## Na2LiAsSe4 (I-4, no. 82)
HSE06 results
strong-absorption edge at α = 10 × 10⁴ cm⁻¹: 3.222 eV
589 nm reflectivity: 17.00 %
index of refraction at 589 nm: 2.403
k at 589 nm: 0.005
index of refraction at 193 nm: 2.293
k at 193 nm: 1.486

## Bi2TeO6 (Cmce, no. 64)
r2SCAN results
strong-absorption edge at α = 10 × 10⁴ cm⁻¹: 3.375 eV
589 nm reflectivity: 17.57 %
index of refraction at 589 nm: 2.443
k at 589 nm: 0.001
index of refraction at 193 nm: 2.427

## CoAu5 (C2/m, no. 12)
EAM (force field) results
shear modulus (VRH average): 33.87 GPa
Hill-averaged Young's modulus: 95.39 GPa
polycrystalline Poisson's ratio ν (Hill average): 0.408
polycrystalline P-wave velocity: 3.481 km/s
speed of sound (shear waves, polycrystal): 1.370 km/s
θ_D from the mean sound velocity: 183.4 K

## Zr2Ni12Si7 (P-3, no. 147)
r2SCAN results
cell volume per atom: 12 Å³ per atom

## TaSSe, atomically thin sheet, +3% uniaxial strain along the shortest lattice vector
PBEsol results
remark: without LO-TO splitting
ω_max(Γ): 359 1/cm

## thortveitite-type Zn2V2O7, strained +5.4% in shear between [010] and [100]
r2SCAN results
calculated VBM–CBM gap: 2.3 eV

## TaCu5 (P-62m)
ADP (force field) results
remark: doubtful: it relaxed to a cell whose proportions differ from the given one's by over 8%
shear modulus (VRH average): 59.10 GPa
Hill-averaged Young's modulus: 166.7 GPa
structural energy difference relative to the P4/mmm form: 85.84 meV per atom
polycrystalline Poisson's ratio ν (Hill average): 0.410
polycrystalline P-wave velocity: 6.251 km/s
speed of sound (shear waves, polycrystal): 2.436 km/s

## Ca2ZnSb2 (C2/m), +2% biaxial strain in the (010) plane
N12 results
N(E) within ~0.2 eV of E_F: 0.200 states/eV per atom

## TlVF8 (Amm2, no. 38), uniaxially strained by +2% along [001]
HSE06 results
a: 7.022 Å
b lattice parameter: 6.162 Å
lattice parameter c: 6.337 Å
density: 4.934 g/cm^3
average nearest-neighbor distance: 1.901 Å
shortest V nearest-neighbour distance: 1.702 Å

## Nb5Si3 (I4/mcm, no. 140), under an applied pressure of 8 GPa
HSE06 results
N(E) within ~0.4 eV of E_F: 0.316 states/eV per atom

## YZn2Ga6 (P6/mmm, no. 191)
TM results
remark: doubtful: it includes the strain energy of another functional's geometry
formation energy from the elements: -0.1 eV/atom

## lime (CaO)
HSE06 results
calculated direct band gap: 5.744 eV
measured: smallest direct gap 6.88 eV (NaCl type, single crystal, 2 K, direct gap at X point)